Computed values

GaN (P63mc) with Hg on 6.25% of the Ga sites (2.7×10²¹ cm⁻³), periodic array of neutral dopants, at the undoped r2SCAN lattice, no spin-orbit coupling by TASK on r2SCAN geometries (remark: not checked against measurements; the valence band edge is ill-defined) -> computed E − E_VBM of the second-lowest minority-spin impurity band in the gap, band average 0.62 eV, computed onset of the second-lowest minority-spin impurity band within the bandgap above E_VBM 0.22 eV, computed E_top − E_VBM of the second-lowest minority-spin impurity band in the gap 0.89 eV, filling of the second-lowest spin-minority impurity band within the gap 16 %, on-site Hg weight of the second-lowest spin-minority impurity band within the band gap 19 %, proportion of the second-lowest in-gap impurity band localised on the neighbours of Hg (minority spin) 63 %